First-principles data

- bare C54-phase TiSi$_{2}$(001), P atom (bonded to 3 Cl, and to Ti of the surface) of intact adsorbed PCl3, coverage 0.64 per nm²: RPBE ΔSCF on r2SCAN+rVV10 geometries (remark: not checked against measurements; the thin slab distorts; the surface is metastable, as it has a lower form; at best metastable, as a reacted form is lower) core-level P 2p3/2 binding-energy shift (relative to P bonded to 3 Cl in gaseous PCl3, after adding the adsorbate-free surface's work function) -4.15 eV
- bare Si0.5Ge0.5(100), with buckled dimers (p(2×2)), P atom (bonded to 3 H, and to Si of the surface) of intact adsorbed PH3, coverage 0.82 per nm²: PBEsol ΔSCF on r2SCAN+rVV10 geometries (remark: not checked against measurements; one random arrangement of the alloy) core-level P 2p3/2 binding-energy shift (relative to P bonded to 3 H in gaseous PH3) -0.47 eV
- clean Cu(111), P atom (bonded to 3 F, and to Cu of the surface) of intact adsorbed PF3, coverage 1.14 per nm²: RPBE ΔSCF on r2SCAN+rVV10 geometries (remark: not checked against measurements) core-level P 2p3/2 binding-energy shift (relative to P bonded to 3 F in gaseous PF3, after adding the adsorbate-free surface's work function) -3.14 eV